Calculated properties

Task: estimate the HSE06 result for C on Si's site next to vanadium (V, which isn't a vacancy) on Si's site in 4H-SiC (P63mc) (4H polytype, charge -1, spin 1, on the quasi-cubic site of Si and the quasi-cubic site of Si, about C1 symmetry, nucleus: V with 4 C at 2.01 to 2.05 Å, part of the defect and with the most spin) (remark: transition-metal guests' couplings missed their lab check; the orbital term is left out, and may be large).
Answer: principal ⁵¹V hyperfine value (smallest in size) -51.5 MHz, principal ⁵¹V hyperfine value (middle in size) -69.5 MHz, principal ⁵¹V hyperfine value (largest in size) -78.8 MHz and core-polarization part of the isotropic ⁵¹V hyperfine coupling -231 MHz